At the r2SCAN level, the lithium ozonide(010) surface (space group Imm2) (9.9 Å slab) shows an average nearest-neighbour interatomic distance of 1.498 Å, a geometric slab thickness excluding atomic radii of 9.487 Å and a shortest interatomic distance of 1.304 Å.

According to HSE06, a zirconium dopant on a titanium site (Zr_Ti) (12-fold site) in Ti3B2 (space group P4/mbm) (site fraction 1/18) has a substitution energy of 0.94 eV.